First-principles data

At the ωB97X-D3(BJ) level, the transition structure for the gas-phase addition of MoO$_{2}$Br$_{2}$ to the OSiH$_{2}$OSiH$_{2}$ ring to form MoO$_{2}$(OSiH$_{2}$OSiH$_{2}$Br)Br (singlet path; second reactant: a molecular model of a siloxane ring of two Si; surface modeled: silica) shows a Si-Br distance (forming bond) of 2.42 Å and a Si-Br Mayer bond order (forming bond) of 0.72.
At the ωB97X-D3(BJ) level, gaseous SiBrI (name: bromoiodosilylene) shows a Si-Br distance of 2.234 Å, a Si-I distance of 2.442 Å and a Br-Si-I angle of 101 degrees.
At the ωB97X-D3(BJ) level, the gas-phase reaction SiBr$_{4}$ + HCOOH → SiBr$_{3}$OCHO + HBr shows a Si-Br distance (reacting bond in the first reactant) of 2.18 Å, a Si-Br Mayer bond order (reacting bond in the first reactant) of 1.26, a Hirshfeld charge on the Si in the first reactant of 0.25 e, a H-O distance (reacting bond in the second reactant) of 0.97 Å and a H-O Mayer bond order (reacting bond in the second reactant) of 0.95.
At the ωB97X-D3(BJ) level, the gas-phase ligand-exchange TS for SiBr$_{4}$ + Si$_{2}$H$_{6}$ → SiHBr$_{3}$ + SiH$_{3}$SiH$_{2}$Br (singlet path) shows a Si-Br distance (breaking bond) of 2.33 Å, a Si-Br Mayer bond order (breaking bond) of 0.86, a Si-H distance (breaking bond) of 1.67 Å, a Si-H Mayer bond order (breaking bond) of 0.43, a Si-H distance (forming bond) of 1.62 Å and a Si-H Mayer bond order (forming bond) of 0.49.